vdW-DF-cx predicts that O5Pb2W (space group P4mm, No. 99) has a mass per unit volume of 8.06 g/cm^3. r2SCAN predicts that Co2TiZn (space group Fm-3m, No. 225) has a mass per unit volume of 7.86 g/cm^3, an energy above the lowest-energy combination of other phases of -33 meV/atom, a crystal binding energy relative to isolated atoms of 4.19 eV atom⁻¹ and a density of states at the Fermi level of 0.44 per eV per atom. r²SCAN+rVV10 predicts that CuHgPS4 (space group Pna21, No. 33) has a mass per unit volume of 4.95 g/cm^3, an energy above the lowest-energy combination of other phases of -9 meV/atom and a crystal binding energy relative to isolated atoms of 3.28 eV atom⁻¹. r2SCAN predicts that AlBiNa4O6 (space group C2, No. 5) has a bulk modulus B of 96 GPa. r2SCAN gives AlIr2Lu (space group Fm-3m, No. 225) (no spin) a cell volume per atom of 16 A^3/atom. r2SCAN gives AuO2Rb (space group Cmcm, No. 63) a theoretical energy gap of 2.0 eV. r2SCAN gives Ba2Ga3SiH3 (space group P3m1) a cell volume per atom of 19 A^3/atom. r²SCAN+U predicts that CsFe2F7 (space group Pmc21) has a formation enthalpy of -2.8 eV atom⁻¹. r²SCAN+rVV10 predicts that tetragonal CuI has a mass per unit volume of 6.06 g/cm^3, an energy above the lowest-energy combination of other phases of 27 meV/atom and a crystal binding energy relative to isolated atoms of 2.96 eV atom⁻¹. As measured, CuI (F-43m) has a density of 5.63 g/cm³ (298 K) and a cohesive energy of 125 kcal/mol (thermochemical cycle). r²SCAN+rVV10 predicts that IrSbP (space group P21212) has a formation enthalpy of -0.6 eV atom⁻¹. r²SCAN+U predicts that Br3MnNa (space group R-3, No. 148) has a mass per unit volume of 3.79 g/cm^3 and an energy above the lowest-energy combination of other phases of 20 meV/atom. r²SCAN+rVV10 predicts that orthorhombic BaO3Ti has a net spin moment of 0.0 μB/atom. r2SCAN gives F4MgTl2 (space group I4/mmm, No. 139) a formation enthalpy of -2.8 eV atom⁻¹. HSE06 gives Cl18ScTi8 (space group P1, No. 1) a HSE06 band gap of 1.79 eV. r2SCAN predicts that Pd3In2Bi4 (space group P4/mmm) has a cell volume per atom of 24 A^3/atom. r²SCANh predicts that HgO6Ra2W (space group R-3, No. 148) has a formation enthalpy of -2.3 eV atom⁻¹.